Computed values

When the reaction Al(CH3)3* → Al(CH3)2* + CH3* on Ru(10-15) precovered with 5.9 Al per nm² (1.35 nm² cell) is calculated with RPBE//rev-vdW-DF2 (remark: no saddle, as the path falls straight to the products; further bonds break past the saddle; the top lies below the separated reactants or products), the maximum energy along the proposed reaction path, relative to the gas-phase reactant is -0.59 eV.
We ran rev-vdW-DF2 on the band of the Si-O stretch of OH bonded to In and Si (one mode per cell) at the reacting site after the step In-O-H* + HfCl4 → In-O-HfCl3* + HCl (earlier: InMe3 binds at O-H and loses Me as CH4, then H2O replaces the grafted group's Me with OH, releasing CH4 (twice)) on α-cristobalite SiO2(101) with a single-silanol density of 4.9 nm⁻² (A_cell = 1.6 nm²) (remark: the product may have lower forms) and found that its average length of the stretching bonds is 1.676 Å.
We ran r²SCAN on r²SCAN+rVV10 geometries on the adsorbed product of the step O-H* + Si2Cl6 → O-Si(SiCl3)Cl2* + HCl (SiCl3 = trichlorosilyl) on TiN(111) with a complete O monolayer at the would-be N positions and 1/3 ML of H bound to O (adsorbate coverage of 1.08 per nm²) (remark: an idealized termination; the product may have lower forms) and found that its post-adsorption work function φ is 4.47 eV.
We ran G0W0@ωB97X-D3(BJ)//ωB97X-D3(BJ) on gaseous InCl2(OMe) (name: dichloro(methoxo)indium) and found that its ionization energy of occupied level 1, counted from the highest, degenerate levels grouped is 10.8 eV.
We ran RPBE on rescaled r²SCAN geometries on a freestanding (010) thin film (t = 1.24 nm) of TiSi2 (Fddd, no. 70) (a the smallest lattice constant and c the largest, thickness 18 atomic layers, Si outermost on each face with the cut 0.72 Å above the next Ti layer, ordered one-sided adsorption of 4.9 N atoms per square nanometer on top, conduction parallel to [10-1] at 300 K) (remark: not checked against measurements; partly reconstructed from the ideal cut) and found that its G_ball/W is 5.59 G₀/nm, its area-specific ballistic conductance G_bal/A is 0.347 ×10¹⁵ S/m², its ballistic conductance per unit area normalised by its bulk value is 0.604, its bulk-normalized conductivity (CRTA, same τ as bulk) is 0.439 and its ballistic conductance normalized to the clean-film value in the same crystallographic direction is 0.761.
We ran optB88-vdW on rev-vdW-DF2 geometries on an ordered monolayer of the thiol C6HF5S (R-SH → RS* + ½ H2, R = pentafluorophenyl) on clean Ir(111) (grafting density 2.62 molecules/nm², 1 per simulation cell) (remark: this kind of calculation missed its lab check; such changes were mostly too negative; noisy by about 0.05 eV; a ring has leant over, and binds through its carbons) and found that its work function shift ΔΦ on coating is -0.19 eV.
We ran ωB97X-D3(BJ) on the gas-phase oxidative addition of SiHCl3 to Pt(CH3)2 to form PtH(SiCl3)(CH3)2 (remark: a species has a lower, rearranged form; the bond is only partly broken in the product) and found that its Pt Hirshfeld charge (product) is 0.33 e.
When zinc at the (0001)/(0001) ruthenium–titanium coincidence interface (replacing the most compressed Ru, coverage one solute atom per 1.01 nm², 16:13 matching of surface cells, rotation 13.9°, Ti strain 2.2% and 2.2%) is calculated with DFT (r2SCAN) (remark: not checked against measurements; an idealized interface, with no sites tried inside the Ti), the segregation energy from substitutional solution in bulk ruthenium (negative when the solute is bound) is -0.24 eV.
When the Ge(GeH3)2(OH)-GeH3/H2O etch reaction (germanium cluster model, Ge-Ge bond breaking, NH3-assisted, aqueous) (3 added explicit waters, c(etchant) = 1 mol/L, along the associative path) is calculated with ωB97M-V/C-PCM//B3LYP-D4 (remark: this method missed its lab check; the change with temperature is unreliable; ωB97M-V's barriers for Ge and SiGe are far above those from measured etch rates), the log10 of the pseudo-first-order Eyring rate constant per bond in s⁻¹ at 80 °C and 1 mol/L etchant is -6.5.
We ran DD-PBE0 on HSE06 geometries on Mg on Al's site next to a vacancy of O in θ-Al2O3 (C2/m) (charge 0, spin 1/2, on the O site with 3 Al at a mean 1.83 Å and the Al site with 6 O at a mean 1.93 Å, about C1 symmetry) (remark: this charge is never the stable one) and found that its summed spin population Σρ(Al) is 0.60 electrons, its summed spin population Σρ(Mg) is 0.11 electrons and its summed spin population Σρ(O) is 0.29 electrons.
When the reaction Y* + 3 HCl(g) + THF(g) → Y vacancy holding 3 H + YCl3(THF)(g) at a top Y atom (originally bonded to 5 O) on bare bixbyite-type Y2O3(111) (A = 1.94 nm² per surface cell) is calculated with ωB97M-V//r²SCAN+rVV10 (remark: not checked against measurements), the overall reaction energy, normalized per atom removed is -1.67 eV.
We ran ωB97X-D3(BJ) on a reaction intermediate of BBr3 + BCl3 → BBr2Cl + BBrCl2 (ligand exchange, gas phase) (in the singlet state, with the new bonds and those yet to be cleaved) and found that its entropy change from the isolated reactants at 298 K and 1 bar is -154.7 J/(mol K) and its sum of Hirshfeld charges on the atoms of the first reactant is 0.00 e.
We ran PBEsol ΔSCF on r²SCAN geometries on a defect pair of a missing N atom and Mg incorporated on the B sublattice (v_{N}–Mg_{B}) in cubic BN (charge 0, atom: N with 3 B at 1.50 Å and 1 Mg at 1.91 Å, 1.9 Å from the defect) (remark: such values missed their lab check) and found that its ΔEB(N 1s) relative to the perfect crystal is -1.53 eV.
When F trapped at a vacancy of Mo in MoP (P-6m2) (F next to 2 Mo and 4 P) is calculated with DFT (r2SCAN) (remark: rough, from a coarse k-mesh), the defect relaxation volume is 3.8 Å^3.
When B replacing one Ge atom near the interface of the GeO2/Ge(001) stack after H addition (3.6 Å from interface 1 on the Ge side) is calculated with DFT (r2SCAN) (remark: one site in one model; one charge is only metastable; the same calculation in HSE06 missed its lab check), the Et − Ev (-1/-2), Ge is 0.41 eV.
We ran DFT (r2SCAN) on a Ga atom (bonded to 4 O; 3.77 Å from the defect) at an O vacancy (charge 0; the missing O was bonded to 1 Ga and 2 Zn; nearest metals Ga at 1.5 Å, Zn at 1.6 Å, Zn at 1.7 Å, Zn at 3.5 Å and Zn at 3.6 Å) in amorphous Ga-Zn oxide (Ga:Zn = 1:1) (remark: such values missed their lab check; a learned potential made the glass) and found that its gallium-71 quadrupolar coupling C_Q is -14.0 MHz and its quadrupolar asymmetry is 0.67.
We ran LAK on r²SCAN geometries on the 108 O atoms in amorphous Ga2O3 (a-Ga2O3) (sample 6, generated by quenching, no defect introduced) (remark: such values missed their lab check; a learned potential made the glass) and found that its site-averaged absolute value of C_Q for ¹⁷O (all O sites) is 4.84 MHz, its mean abs(C_Q) of ¹⁷O (4 sites, O–metal CN = 2) is 4.89 MHz, its mean abs(C_Q) of ¹⁷O (97 sites, O–metal CN = 3) is 5.00 MHz and its mean abs(C_Q) of ¹⁷O (7 sites, O–metal CN = 4) is 2.55 MHz.
We ran r²SCAN+rVV10 on the reaction Zr* + DME(g) → Zr(DME)* (DME = 1,2-dimethoxyethane) at the added Zr atom (originally bonded to 6 F) on β-ZrF4(100) plus one ZrF4 formula unit (A = 1.54 nm² per surface cell) (remark: not checked against measurements) and found that its energy of reaction for ligand uptake is -2.34 eV.
We ran rev-vdW-DF2//r²SCAN+rVV10 on the removal of one surface atom as NH3(g) on GaN(0001) with 75% of the surface Ga atoms terminated by OH and 25% by H2O, after adsorption of 7.6 HCl/nm² (A = 1.05 nm² per surface cell) (remark: not checked against measurements; a rebuilt layer, which a real surface needn't reach; an upper bound; the polar slab has an unscreened field; the starting surface has a lower form) and found that its energy of removal at the most favourable site found, using surface ligands where any are needed is 1.67 eV.
We ran optB88-vdW//rev-vdW-DF2 on MoOCl4 adsorbed on Si-terminated Mo3Si(110) precovered with 8.9 Si per nm² (1.35 nm² cell) (remark: the same calculation in rev-vdW-DF2 missed its lab check on clean surfaces; an adsorbed state may be short-lived; it may split as it lands; it binds differently on the clean surface) and found that its change in adsorption energy relative to the clean surface (positive = weaker binding) is 1.26 eV.
We ran DFT (r2SCAN) on Pd migration by the vacancy mechanism in HfN (Fm-3m) (on Hf's site, paired with a vacancy of Hf) (remark: not checked against measurements; activation energies built on it missed their lab check) and found that its activation energy for migration in three dimensions is 3.13 eV and its energy of the highest solute–vacancy exchange transition state above the lowest-energy solute–vacancy pair is 0.27 eV.
We ran ωB97M-V without VV10//ωB97X-D3(BJ) on gaseous MgPhCl (name: chloro(phenyl)magnesium) and found that its dipole moment μ is 2.09 D.
When an ordered monolayer of the thiol C11H24OS (R-SH → RS* + ½ H2, R = 11-hydroxyundecyl) on clean Pt(111) (grafting density 5 molecules/nm², 1 per simulation cell) is calculated with optB88-vdW on rev-vdW-DF2 geometries (remark: this kind of calculation missed its lab check; such changes were mostly too negative; noisy by about 0.05 eV), the work function shift ΔΦ on coating is -2.03 eV.
When the HfF3-NH2 + OH⁻ reaction in water (Hf–N cleavage, cluster model of an oxidized Hf nitride surface) (1 M etchant, +3 explicit H2O, hydrolytic cleavage) is calculated with r²SCAN-D4/SMD//B3LYP-D4 (remark: this method missed its lab check; the metal has fewer neighbors than in many solids, so may react far more easily than its film; the metal may hold too few waters; ωB97M-V's barriers on metals are below measured ones), the overall free-energy barrier ΔG‡ (25 °C, largest climb from the reactants or any earlier minimum) is 47.4 kJ/mol and the log10 of the pseudo-first-order Eyring rate constant per bond in s⁻¹ at 25 °C and 1 mol/L etchant is 4.5.